Calculated properties

the Bethe-Salpeter equation for an X-ray absorption spectrum (on r2SCAN's bands) predicts that BiNOF6 [P-1, triclinic] has a X-ray absorption cross section at the first maximum of the oxygen K edge from the Bethe–Salpeter equation of 9.84 Mb.

the Bethe-Salpeter equation for an X-ray absorption spectrum (on r2SCAN's bands) predicts that Ca4(O2)F6 [C2/m, monoclinic] has a X-ray absorption cross section at the first maximum of the oxygen K edge from the Bethe–Salpeter equation of 5.44 Mb.

the Bethe-Salpeter equation for an X-ray absorption spectrum (on r2SCAN's bands) gives (OF2)(CF4) [Imm2, orthorhombic] a X-ray absorption cross section at the first maximum of the oxygen K edge from the Bethe–Salpeter equation of 10.67 Mb.

the Bethe-Salpeter equation for an X-ray absorption spectrum (on r2SCAN's bands) gives Ga4(O2)F10 [C2/m, monoclinic] a X-ray absorption cross section at the first maximum of the oxygen K edge from the Bethe–Salpeter equation of 5.04 Mb.

the Bethe-Salpeter equation for an X-ray absorption spectrum (on r2SCAN's bands) gives (NO)(PF6) [Cc] a X-ray absorption cross section at the first maximum of the oxygen K edge from the Bethe–Salpeter equation of 10.23 Mb.

the Bethe-Salpeter equation for an X-ray absorption spectrum (on r2SCAN's bands) predicts that KBOF3 [P-1, triclinic] has a X-ray absorption cross section at the first maximum of the oxygen K edge from the Bethe–Salpeter equation of 5.82 Mb.

the Bethe-Salpeter equation for an X-ray absorption spectrum (on r2SCAN's bands) gives (NO)F·4HF [Cc, monoclinic] a X-ray absorption cross section at the first maximum of the oxygen K edge from the Bethe–Salpeter equation of 10.03 Mb.

the Bethe-Salpeter equation for an X-ray absorption spectrum (on r2SCAN's bands) gives B2NOF7 [P1] a X-ray absorption cross section at the first maximum of the oxygen K edge from the Bethe–Salpeter equation of 10.12 Mb.

the Bethe-Salpeter equation for an X-ray absorption spectrum (on r2SCAN's bands) predicts that Ga3OCl5 [P-1, triclinic] has a X-ray absorption cross section at the first maximum of the oxygen K edge from the Bethe–Salpeter equation of 3.40 Mb.

the Bethe-Salpeter equation for an X-ray absorption spectrum (on r2SCAN's bands) gives WSbOF9 [P4/n, tetragonal] a X-ray absorption cross section at the first maximum of the oxygen K edge from the Bethe–Salpeter equation of 4.11 Mb.

the Bethe-Salpeter equation for an X-ray absorption spectrum (on r2SCAN's bands) predicts that RuO4 (ruthenium(VIII) oxide) [C2/c, monoclinic] (remark: at one of O's 2 sites) has a X-ray absorption cross section at the first maximum of the oxygen K edge from the Bethe–Salpeter equation of 3.96 Mb.

the Bethe-Salpeter equation for an X-ray absorption spectrum (on r2SCAN's bands) gives (NO)2(B2F7)(BF4) [C2, monoclinic] a X-ray absorption cross section at the first maximum of the oxygen K edge from the Bethe–Salpeter equation of 9.65 Mb.

the Bethe-Salpeter equation for an X-ray absorption spectrum (on r2SCAN's bands) gives YScO2(O2) [Cm, monoclinic] (element: O, site: O3) (remark: at one of O's 4 sites) a X-ray absorption cross section at the first maximum of the oxygen K edge from the Bethe–Salpeter equation of 5.02 Mb.

the Bethe-Salpeter equation for an X-ray absorption spectrum (on r2SCAN's bands) predicts that Li3(O2)F [R-3m, rhombohedral] has a X-ray absorption cross section at the first maximum of the oxygen K edge from the Bethe–Salpeter equation of 5.74 Mb.

the Bethe-Salpeter equation for an X-ray absorption spectrum (on r2SCAN's bands) predicts that CaBi2Ta2O9 (calcium bismuth tantalate) [C2/m, monoclinic] (remark: at one of O's 4 sites) has a X-ray absorption cross section at the first maximum of the oxygen K edge from the Bethe–Salpeter equation of 1.85 Mb.

the Bethe-Salpeter equation for an X-ray absorption spectrum (on r2SCAN's bands) predicts that CaO2 (calcium peroxide) [I4/mmm, tetragonal] has a X-ray absorption cross section at the first maximum of the oxygen K edge from the Bethe–Salpeter equation of 5.61 Mb.

the Bethe-Salpeter equation for an X-ray absorption spectrum (on r2SCAN's bands) predicts that Cu3Ta7O19 [P63/m, hexagonal] (remark: at one of O's 5 sites) has a X-ray absorption cross section at the first maximum of the oxygen K edge from the Bethe–Salpeter equation of 1.60 Mb.

the Bethe-Salpeter equation for an X-ray absorption spectrum (on r2SCAN's bands) gives (OF2)(PF5) [P-1, triclinic] (remark: at one of O's 2 sites) a X-ray absorption cross section at the first maximum of the oxygen K edge from the Bethe–Salpeter equation of 10.09 Mb.

the Bethe-Salpeter equation for an X-ray absorption spectrum (on r2SCAN's bands) predicts that TaOI3 [P21/m] (element: O) has a X-ray absorption cross section at the first maximum of the oxygen K edge from the Bethe–Salpeter equation of 3.50 Mb.

the Bethe-Salpeter equation for an X-ray absorption spectrum (on r2SCAN's bands) predicts that (NOF2)(BF4) [C2, monoclinic] has a X-ray absorption cross section at the first maximum of the oxygen K edge from the Bethe–Salpeter equation of 5.02 Mb.

the Bethe-Salpeter equation for an X-ray absorption spectrum (on r2SCAN's bands) predicts that OF2 (oxygen difluoride) [Aea2, orthorhombic] has a X-ray absorption cross section at the first maximum of the oxygen K edge from the Bethe–Salpeter equation of 10.45 Mb.

the Bethe-Salpeter equation for an X-ray absorption spectrum (on r2SCAN's bands) predicts that CaP3NOF18 [P1, triclinic] has a X-ray absorption cross section at the first maximum of the oxygen K edge from the Bethe–Salpeter equation of 8.88 Mb.

the Bethe-Salpeter equation for an X-ray absorption spectrum (on r2SCAN's bands) predicts that Cs3KNa2Y2(O2)F10 [C2/c, monoclinic] (element: O) has a X-ray absorption cross section at the first maximum of the oxygen K edge from the Bethe–Salpeter equation of 5.78 Mb.

the Bethe-Salpeter equation for an X-ray absorption spectrum (on r2SCAN's bands) predicts that CsCuO2F4 [C2/m, monoclinic] has a X-ray absorption cross section at the first maximum of the oxygen K edge from the Bethe–Salpeter equation of 6.89 Mb.

the Bethe-Salpeter equation for an X-ray absorption spectrum (on r2SCAN's bands) predicts that K4Hf2(O2)F10 [Pnnm, orthorhombic] has a X-ray absorption cross section at the first maximum of the oxygen K edge from the Bethe–Salpeter equation of 6.01 Mb.

the Bethe-Salpeter equation for an X-ray absorption spectrum (on r2SCAN's bands) gives Ta2O5 (tantalum(V) oxide) [C2, monoclinic] (remark: at one of O's 3 sites) a X-ray absorption cross section at the first maximum of the oxygen K edge from the Bethe–Salpeter equation of 1.33 Mb.

the Bethe-Salpeter equation for an X-ray absorption spectrum (on r2SCAN's bands) gives (S12)(CO2) [P-1, triclinic] a X-ray absorption cross section at the first maximum of the oxygen K edge from the Bethe–Salpeter equation of 6.29 Mb.

the Bethe-Salpeter equation for an X-ray absorption spectrum (on r2SCAN's bands) gives TaOCl3 [P63/m, hexagonal] a X-ray absorption cross section at the first maximum of the oxygen K edge from the Bethe–Salpeter equation of 3.75 Mb.